clean (100)-oriented TiN surface, (1,3-cyclohexadiene)(p-cymene)ruthenium adsorbed on a full inhibitor layer of aniline (bound by aniline → C6H6N* + ½ H2; 4.5 per nm²), less one molecule per cell,, simulation cell cross-section 1.78 nm² by r²SCAN+rVV10 (remark: its electronic state is in doubt) => min. d(H···H) between adsorbate and inhibitor 2.14 Å, precursor Ru height above the top non-hydrogen atom of the undisturbed layer 2.2 Å, total Bader charge of the adsorbed molecule 0.00 e
bare (0001) face of ruthenium, tetrakis(dimethylamido)hafnium adsorbed on a full inhibitor layer of phenol (bound by phenol → C6H5O* + ½ H2; 2.5 per nm²), simulation cell cross-section 1.57 nm² by r²SCAN+rVV10 => min. d(H···H) between adsorbate and inhibitor 2.02 Å, precursor Hf height above the top non-hydrogen atom of the undisturbed layer 4.1 Å, total Bader charge of the adsorbed molecule 0.03 e